DFT results

W substituting for Si at the coincidence interface of tetragonal WSi2(110) with Si-terminated 3C-SiC(111), antisite areal density 1/0.71 nm⁻², 4:9 coincidence-site supercell, twisted by 0.2°, with -1.7% and -2.5% strain on SiC
functional: r²SCAN
remark: not checked against measurements; an idealized interface, with no sites tried inside the SiC; includes a transfer of charge that parted faces wouldn't have
free-surface segregation energy from a substitutional site in bulk WSi2 (negative if bound) (antisite atom on the SiC fracture surface): -0.57 eV

B substituting for Si at the coincidence interface of tetragonal WSi2(110) with Ti-terminated TiN(111), areal solute density 1/0.71 nm⁻², commensurate 4:9 surface cells, θ = 0.2°, ε(TiN) = 1.2%, 0.4%
functional: r²SCAN
remark: not checked against measurements; an idealized interface, with no sites tried inside the TiN; the conductor would break within itself first
solute energy on the TiN fracture surface minus that on a substitutional site in bulk WSi2: 0.51 eV

Si substituting for W at the coincidence interface of tetragonal WSi2(110) with Ta-terminated WC-type TaN(0001), one antisite atom per 0.71 nm², matched at 4:9 surface cells, rotated by 0.2°, TaN strained by 3.1% and 2.3%
functional: r²SCAN
remark: not checked against measurements; an idealized interface, with no sites tried inside the TaN; the host has moments that may be an artifact; the conductor would break within itself first
free-surface segregation energy from a substitutional site in bulk WSi2 (negative if bound) (antisite atom on the TaN fracture surface): -5.46 eV